DFT results

r²SCAN predicts that Sc3Cu4Ge2 (space group P-62m) has a nearest neighbours (Cu–Cu) of 2.49 Å, a nearest neighbours (Cu–Ge) of 2.53 Å and a nearest neighbours (Sc–Cu) of 2.65 Å. r²SCAN predicts that YRu2Ga2 (space group I4/mmm) has a nearest neighbours (Ru–Ga) of 2.49 Å and a nearest neighbours (Y–Ga) of 3.04 Å. r²SCAN predicts that BaAg2In (space group P6_3/mmc, No. 194) has a nearest neighbours (Ag–In) of 2.84 Å and a nearest neighbours (Ba–Ag) of 3.35 Å. r²SCAN predicts that PdPt2Se4 (space group Fd-3m, No. 227) has a nearest neighbours (Pd–Se) of 2.49 Å and a nearest neighbours (Pt–Se) of 2.53 Å.